Co_3/α-cristobalite SiO$_2$(101) with 4.9 single Si–OH groups per nm², lowest flat-lying form by r2SCAN+rVV10 (remark: may include a change of the surface itself) → closest Co···Co contact within the cluster 2.20 Å, shortest bond length to surface O 1.94 Å, net Bader charge of the cluster 0.41 e, Hirshfeld-partitioned net spin moment on the supported cluster 5.2 Bohr magnetons, cluster–substrate binding energy excluding the relaxation of the detached cluster (positive = bound) 1.21 eV